Computed values

compound & symmetry & case & functional & remark & result \\
\hline
zinc incorporated on the ruthenium sublattice at the Σ5 (310) symmetric tilt grain boundary about [001] in CsCl-type RuAl & - & 1.18 solutes per nm² of boundary & RPBE & not checked against measurements & segregation energy relative to the equivalent site in bulk RuAl (negative if bound), most stable site -0.59 eV \\
gas-phase reaction Se(iBu)2 → SeH(iBu) + Me2C=CH2 & - & - & CCSD(T)//PBE0-D3(BJ) & not checked against measurements & ΔH‡ (298 K), one step 277.6 kJ/mol \\
amorphous In-Ga-Zn oxide (In:Ga:Zn = 5:1:3) & - & In atom (bonded to 5 O; 3.83 Å from the defect) at an O vacancy (charge 0; the missing O was bonded to 3 In and 1 Zn; nearest metals Zn at 1.6 Å, In at 2.0 Å, In at 2.2 Å, In at 2.4 Å and In at 3.6 Å) & LAK on r2SCAN geometries & such values missed their lab check, which had only other elements; a learned potential made the glass; it may ionize in a larger cell & ¹¹⁵In NMR quadrupolar coupling parameter C_Q 182 MHz \\
beta-Si3N4 & P63/m & O on N's site, charge -2, spin 1/2, on the N site with 3 Si at a mean 1.74 Å, about C1 symmetry & DD-PBE0 on HSE06 geometries & this charge is never the stable one & combined contribution of all nitrogen atoms to the net spin magnetisation 0.26 electrons; combined contribution of all oxygen atoms to the net spin magnetisation 0.05 electrons; combined contribution of all silicon atoms to the net spin magnetisation 0.68 electrons \\
Q³ α-cristobalite SiO$_2$(101) surface (4.9 SiOH nm⁻²) & - & band of the O-H stretch of weakly hydrogen-bonded OH bonded to Si (one mode per cell) at the reacting site before the step O-H* + Si(nPr)Cl3 → O-Si(nPr)Cl2* + HCl, cell area 1.6 nm² & r2SCAN+rVV10 & such values missed their lab check in r2SCAN+rVV10; rough for a hydrogen-bonded group & anharmonic wavenumber ν̃_anh (Morse approximation) 3500 cm^-1 \\
a-InGaZnO (In:Ga:Zn = 4:2:3) & - & Zn atom (with a share of the trapped electrons; neighbours O at 1.96, 2.02 and 2.04 Å; nearest metal In at 2.63 Å; 2.3 Å from the defect) at interstitial H (charge -1; as a hydroxyl; nearest metals Zn at 2.3 Å, Zn at 2.3 Å, Zn at 2.5 Å, In at 2.7 Å and In at 3.1 Å) & HSE06 on r2SCAN geometries & such values missed their lab check; a learned potential made the glass; it may ionize in a larger cell; metals trap two of the electrons, and in HSE06 such forms are almost never as stable as charge +1 & ⁶⁷Zn quadrupole coupling constant (C_Q) 9.9 MHz; asymmetry η$_Q$ of the quadrupole coupling tensor 0.44 \\
unsupported 8-cation-layer (011) slab cleaved from ferroelectric o-HfO$_2$ (Pca21) & - & c as the polar axis, O exchanged for F on the negative surface and F⁻ adsorbed on the positive surface, 1 of each per 1×2 cell of area 74 Å² & PBEsol on r2SCAN+rVV10 geometries & not checked against measurements & relative energy of the parent bulk polymorph, referenced to bulk monoclinic P21/c 60.0 meV per cation; vacuum level step across the film (positive-polarization side minus negative-polarization side) -0.36 eV \\
cubic Mo & Im$\bar{3}$m & solute element Ag at the (110)-oriented free surface, unreconstructed vicinal (5 4 $\bar{1}$) surface, steps along [1$\bar{1}$1], terrace width 11.5 Å, one Ag per 8.1 Å of step length, Ag adatom at a terrace site & PBEsol & converged only to about 0.04 eV & work function change relative to the clean surface -0.23 eV \\
a-InGaZnO$_4$ at a low density of 4.75 g/cm³ & - & In atom (bonded to 6 O; 2.02 Å from the defect) at an O vacancy (charge +2; the missing O was bonded to 1 In and 3 Zn; nearest metals In at 2.0 Å, Zn at 2.0 Å, Zn at 2.3 Å, Zn at 3.1 Å and Zn at 3.2 Å) & r2SCAN & such values missed their lab check, which had only other elements; a learned potential made the glass & ¹¹⁵In NMR quadrupolar coupling parameter C_Q 213 MHz; asymmetry η$_Q$ of the quadrupole coupling tensor 0.79 \\
gaseous (diethylamino)silane (SiH3(NEt2)) & - & C atom (bonded to 3 H and C; one of 2 alike), isolated molecule & r2SCAN+rVV10 & - & C-H bond distance 1.09 Å; interatomic distance between bonded C atoms 1.53 Å \\
Pt7Cu & Fm-3m & r2SCAN structure & r2SCAN & - & Sharvin conductance per unit area through the (001) plane 1.49 ×10¹⁵ S/m²; Sharvin conductance per unit area through the (110) plane 1.48 ×10¹⁵ S/m²; Sharvin conductance per unit area through the (111) plane 1.40 ×10¹⁵ S/m² \\
a-Al$_2$O$_3$ functionalized with OH at 7.2 groups/nm² & - & surface O atom (bonded to H and 2 Al, and to Mg of the adsorbate; donating an H bond to O; 1.3 Å below the adsorbate-free surface's top heavy atom) beside intact adsorbed MgCp2, surface coverage 0.90 nm⁻² & HSE06 ΔSCF on r2SCAN+rVV10 geometries & its lab check passed, but had no case like this; one small patch, and a learned potential made the glass; the surface is metastable, as it has a lower form; partly dissociated, with a bond stretched by over 18%; a bond of the surface opens & O 1s core ionization energy (relative to the vacuum level of the surface with no adsorbate, calibrated using one experimental peak) 537.31 eV; XPS chemical shift of O 1s from the substrate component 1.31 eV \\
adsorbed CO$_2$ on silicon-terminated MoSi$_2$(10$\bar{1}$1) (hexagonal polymorph) & - & - & r2SCAN+rVV10//rev-vdW-DF2 & the same calculation in rev-vdW-DF2 missed its lab check on binding energies & Gibbs free energy change on adsorption (harmonic) at 200 °C and 10 Pa 0.51 eV; Gibbs free energy change on adsorption (harmonic) at 300 °C and 10 Pa 0.77 eV; Gibbs free energy change on adsorption (harmonic) at 400 °C and 10 Pa 1.02 eV \\
the gas-phase ion-pair formation e⁻ + AsCl2(NEtMe) → AsCl2⁻ + NEtMe⁺ (rearranged) + e⁻ & - & - & CCSD(T)//ωB97X-D3(BJ) & not checked against measurements; a ground state's spin is unsure & 0 K thermochemical limit for the reaction 6.07 eV \\
wurtzite GaN & P63mc & Pt on Ga's site & r2SCAN with HSE06 band edges & a charge may not be stable & highest stable defect charge state 3 e; lowest stable charge state q -2 e \\
orthorhombic TiSi(210) slab & Pnma & outer planes as cut: Ti2/Ti2/Si2/Si2 at depths of 0.0/0.5/0.6/2.3 Å, axes: 6.5 × 3.6 × 5.0 Å & rev-vdW-DF2 & not checked against measurements & workfunction 3.73 eV \\
AlCl3/fluorinated rutile-TiO2(110) (F_t 5.2 nm⁻², F_br 5.2 nm⁻²) & - & 0.87 intact molecules per nm² & r2SCAN+rVV10 & the gap nearly closes, so it's sensitive to the cell and method; the surface is metastable, as it has a lower form & q$_{ads}$ (Bader, net) 0.08 e; VL shift upon adsorption 1.19 eV \\
decomposition of adsorbed CH$_2$CCHC to adsorbed CH$_2$C and adsorbed CHC on the Ir(111) surface & - & - & r2SCAN+rVV10//rev-vdW-DF2 & not checked against measurements & reaction energy relative to isolated adsorbed species, without coadsorbate interactions 0.19 eV \\
aqueous [Al(OH)3-OSi(OH)3]⁻ & - & before any attack on the bond shown by the dash & ωB97M-V/SMD//B3LYP-D4 & continuum solvation is poor at so high a charge & Al(central)–O(leaving) Wiberg index 0.53; charge of the central Al in Knizia's intrinsic atomic orbital scheme 1.51 e; IAO-derived partial atomic charge on the O being displaced -1.09 e; highest occupied MO energy -10.406 eV; E(LUMO) (may correspond to a diffuse state) 0.567 eV \\
a single Re adatom on Si(111), with one H on each top Si atom & - & including any reaction with the surface & r2SCAN+rVV10 & this method missed its lab check; it reacts with the surface, and a lower structure may well be missing & binding energy relative to the free atom (positive = bound) 4.44 eV \\
gas-phase electron-impact dissociative ionization Ga(OH) + e⁻ → OH⁺ + Ga + 2e⁻ & - & - & PBE0-D3(BJ)//ωB97X-D3(BJ) & not checked against measurements & 0 K thermochemical limit for the reaction 17.50 eV \\
cubic In$_2$O$_3$ & - & Zn substituting for In (ZnIn), charge +1, spin 1, on the In site with 6 O at a mean 2.19 Å, about C2 symmetry, nucleus: In with 6 O at 2.12 to 2.27 Å, 2.27 Å from the atom with the most spin, mean of 2 alike & PBEsol on HSE06 geometries & a lower, rearranged state exists & NQCC of ¹¹⁵In 154 MHz; net unpaired spin inside the atomic Voronoi polyhedron -0.004 electrons \\
H interstitial near the amorphous HfO$_2$/monolayer MoS$_2$ interface & - & 0.3 Å into the monolayer MoS2 from interface 1, bonded to 1 O at charge +1, bonded to 1 Hf at charge -1, Fermi level at the VBM of monolayer MoS2, against H2 molecules & HSE06+D3(BJ) & one site in one model; not checked against measurements & E$_{form}$(q = +1) -2.65 eV; E$_{form}$(q = 0) 1.39 eV \\
Σ21(4$\bar{2}$1) STGB (tilt axis [11$\bar{2}$]) in fcc-Rh & - & - & PBEsol & the same calculation in r2SCAN missed its lab check & E$_{GB}$ 1.617 J/m² \\
wurtzite Al$_{0.67}$Sc$_{0.33}$N with Be on 12.5% of the cation sites and compensating vacancies on 4.17% of the N sites & - & 0 GPa, Al$_{26}$Sc$_{16}$Be$_6$N$_{46}$ quasirandom supercell, single configuration, one polar domain & PBEsol & not checked against measurements & e33 3.01 C m⁻²; e31 -0.58 C m⁻²; e15 -0.16 C m⁻²; e$_{31}$,f -2.89 C m⁻² \\
missing O atom near the interface of a Si$_2$N$_2$O film on Si(001) & - & 2.3 Å into the amorphous Si$_2$N$_2$O from interface 2, site bonded to 2 Si, E$_F$ at the VBM of Si, vs. O$_2$ molecules & r2SCAN & one site in one model; includes a wider rearrangement of the stack; not checked against measurements & E$_{form}$(q = +2) 6.99 eV; E$_{form}$(q = +1) 6.71 eV \\
reaction Ru(Me-amd)* → Ru* + Me-amd* on Ru(10-11) & - & Me-amd: N,N'-dimethylacetamidinate & harmonic transition-state theory on optB88-vdW//rev-vdW-DF2 & the same calculation in rev-vdW-DF2 missed its lab check on barriers & log10(k$_f$/s⁻¹) at 200 °C 10.3; log10(k$_f$/s⁻¹) at 300 °C 11.0; log10(k$_f$/s⁻¹) at 400 °C 11.4; log10(k$_{rev}$/s⁻¹) at 300 °C, per site at unit coverages 7.7 \\
thorium at the coincidence interface joining Ir(111) to a graphene bilayer & - & most stable site, one solute atom per 0.83 nm², matched at 13:16 surface cells, rotated by 13.9°, graphene strained by -0.5% and -0.5% & r2SCAN+rVV10 & an idealized interface, with no sites tried inside the graphene & nearest Ir neighbor distance of the Th solute 2.93 Å; nearest C neighbor distance of the Th solute 2.95 Å; Bader charge of the thorium solute 1.93 e; Hirshfeld-projected local moment on the Th impurity atom 0.00 μ_B; thorium solute atomic volume from Voronoi analysis 20.1 Å³ \\
amorphous indium zinc oxide with an atomic In:Zn ratio of 1:5 & - & Zn atom (bonded to 4 O; 2.71 Å from the defect) at interstitial H (charge -1; as a hydroxyl; nearest metals Zn at 2.3 Å, Zn at 2.3 Å, Zn at 2.6 Å, Zn at 2.7 Å and Zn at 2.9 Å) & LAK on r2SCAN geometries & such values missed their lab check; a learned potential made the glass; it may ionize in a larger cell; metals trap two of the electrons, and in HSE06 such forms are almost never as stable as charge +1 & ⁶⁷Zn quadrupole coupling constant (C_Q) -17.8 MHz \\
interstitially incorporated Rh in amorphous HfSiO$_4$ & - & most stable site in each amorphous cell, cell-averaged & DD-PBE0 on r2SCAN geometries & not checked against measurements; a learned potential made the glass & E(2+/3+) - E$_{VBM}$ 2.11 eV; E(1+/2+) - E$_{VBM}$ 3.44 eV; E(0/1+) - E$_{VBM}$ 4.69 eV; E(1-/0) - E$_{VBM}$ 4.97 eV \\
the aqueous cleavage of the Si-O bond of SiF2-O in the ring SiF2O(SiH2O)2 (a cluster model of strained SiO2) by HF with H3O⁺ & - & 3 further explicit waters, etchant at 1 mol/L, its parts already together, associative path & ωB97M-V/C-PCM//B3LYP-D4 & this method missed its lab check; in ωB97M-V/SMD it lies below a neighboring minimum, so is no barrier from that side & ΔG of TS2 vs. separated reactants (H transfer, 25 °C) 48.9 kJ/mol; ΔG‡ for Si-O bond cleavage via TS3 measured from the separated reactants at 25 °C 38.3 kJ/mol \\
a-InGaZnO (In:Ga:Zn = 1:2:1) with one O atom replaced by Cl & - & charge +1, as a chloride ion, with Cl bonded to Zn at 2.33 Å, Ga at 2.52 Å, In at 2.52 Å & r2SCAN & a learned potential made the glass & highest harmonic frequency from a partial Hessian of the defect atoms only 287 cm^-1; atoms-in-molecules (AIM) charge on that chlorine atom -0.64 e \\